Simulation summary

Calculations on interstitial F in SrZnF4 (space group I41/a) (in the growth that favours it most) with r²SCAN with HSE06 band edges (remark: further charges may be stable) yield a formation energy with Fermi level in mid gap of -0.57 eV.

With r²SCAN with HSE06 band edges, we obtain for N on O's site in Mg2OSe (space group Pmmn) (in the growth that favours it most) a formation energy with Fermi level in mid gap of 0.46 eV.

With r²SCAN with HSE06 band edges, we obtain for a P_Si center in Al2BeSiN4 (space group I-42m, #121) (defect formation energy minimized over growth conditions) a formation energy with Fermi level in mid gap of -0.62 eV.

With r²SCAN with HSE06 band edges, we obtain for a vanadium-on-calcium antisite in V2CaO6 (space group C2/m, #12) (defect formation energy minimized over growth conditions) a formation energy with Fermi level in mid gap of -0.11 eV.

With r²SCAN with HSE06 band edges, we obtain for a Cl_O center in ZnCd3O4 (space group Pmn2_1, #31) (4b position, fractional coordinates 0.23, 0.68, 0.6, optimal growth conditions for forming the defect) (remark: further charges may be stable; Its formation energy is below zero at every Fermi level, so either the crystal takes up this defect in bulk, or a competing phase that would limit it isn't listed) a formation energy with Fermi level in mid gap of -1.07 eV.

With r²SCAN with HSE06 band edges, we obtain for K on Ba's site in Ba2SrWO6 (space group C2/m) (in the growth that favours it most) a formation energy with Fermi level in mid gap of 0.00 eV.

With r²SCAN with HSE06 band edges, we obtain for Ge on B's site in LaSiBO5 (space group P31) (in the growth that favours it most) a formation energy with Fermi level in mid gap of 1.75 eV.

With r²SCAN with HSE06 band edges, we obtain for a Mg_Sc center in calcium ferrite-type Sc2SrO4 (4c site (0.07, 0.25, 0.39), most favorable growth conditions for this defect) a formation energy with Fermi level in mid gap of -0.09 eV.

With r²SCAN with HSE06 band edges, we obtain for a N_i center in WScN3 (space group R3c, #161) (Δμ from equilibrium with the host's decomposition products) a formation energy with Fermi level in mid gap of 0.54 eV.

With r²SCAN with HSE06 band edges, we obtain for an Al_Si center in titanite (TiCaSiO5) (space group C2/c, #15) (defect formation energy minimized over growth conditions) a formation energy with Fermi level in mid gap of 0.61 eV.

With r²SCAN with HSE06 band edges, we obtain for a F_O center in rhombohedral NbLiO3 (space group R3c, #161) (defect formation energy minimized over growth conditions) (remark: further charges may be stable) a formation energy with Fermi level in mid gap of -1.07 eV.

With r²SCAN+rVV10 with HSE06 band edges, we obtain for a F_O center in Ba2OSe (space group Pmn2_1, #31) (defect formation energy minimized over growth conditions) (remark: further charges may be stable) a formation energy with Fermi level in mid gap of -0.86 eV.

With r²SCAN with HSE06 band edges, we obtain for a Va_Ti center in Ruddlesden–Popper Ti2Sr3O7 (space group I4/mmm, #139) (defect formation energy minimized over growth conditions) a formation energy with Fermi level in mid gap of 3.44 eV.

Calculations on an Al_Ti center in Ti2Ba3O7 (space group Fmm2, #42) (defect formation energy minimized over growth conditions) with r²SCAN with HSE06 band edges yield a formation energy with Fermi level in mid gap of 0.55 eV.

With r²SCAN with HSE06 band edges, we obtain for a Cu_Nb center in Nb3CuO8 (space group P2_1/c, #14) (4e (0.25, 0.75, 0.42), under optimal growth conditions for forming this defect) (remark: further charges may be stable) a formation energy with Fermi level in mid gap of -0.66 eV.

With r²SCAN with HSE06 band edges, we obtain for Mo on V's site in Mg3V2O8 (space group R-3m) (in the growth that favours it most) (remark: further charges may be stable) a formation energy with Fermi level in mid gap of -0.21 eV.